Calculated properties

Within r2SCAN meta-GGA, Mn4InCo7Si4 (space group Immm) (close pair) is found to have a closest separation of the In atom pair of 3.003 Å.

In2Ga13Al9N15P9 (space group #8) (intermediate pair) was studied in r2SCAN meta-GGA, where its closest separation of the In atom pair equals 4.023 Å.

Within r2SCAN meta-GGA, Ag4Cu2Al7In (space group #8) (dopants far apart) is found to have a closest separation of the In atom pair of 4.947 Å.

Within r2SCAN meta-GGA, Hf9In2Ga25 (space group #44) (intermediate pair) is found to have a closest separation of the In atom pair of 3.840 Å.

Ru2Zn11In (space group #51) (intermediate pair) was studied in r2SCAN meta-GGA, where its closest separation of the In atom pair equals 3.743 Å.